Computed values

[MACE-MPA-0 (machine-learned potential)] CoPtGe2(100) slab (Pmn21, no. 31), 5.4 Å film: surface energy = 1.38 J/m2
[PBE] delafossite copper indium oxide(11-20) slab (R-3m, no. 166), 10.1 Å film: surface energy = 0.82 J/m2
[r²SCAN] In2GaP3(100) slab (I-4m2, no. 119), 6.1 Å film (remark: doubtful: it includes the strain energy of another functional's geometry): surface energy = 0.81 J/m2
[LDA] ferroelectric orthorhombic hafnium(IV) oxide(100) slab, 7.8 Å film (remark: doubtful: it includes the strain energy of another functional's geometry): surface energy = 1.92 J/m2
[revPBE] In2AlAs3 (P3m1), (11-20) surface, 6.4 Å film (remark: doubtful: it includes the strain energy of another functional's geometry): surface energy = 0.45 J/m2
[PBE+D3(BJ)] ordered Ge0.25Si0.75O2(010) slab (Immm, no. 71), 9.0 Å film (remark: doubtful: it includes the strain energy of another functional's geometry): surface energy = 1.71 J/m2
[MACE-MPA-0 (machine-learned potential)] Pb3SSeTe (P3m1), (11-20) surface, 8.6 Å film: surface energy = 0.20 J/m2
[PBE] TiPtSi2(010) slab (Pmn21, no. 31), 5.5 Å film (remark: doubtful: it includes the strain energy of another functional's geometry): surface energy = 1.62 J/m2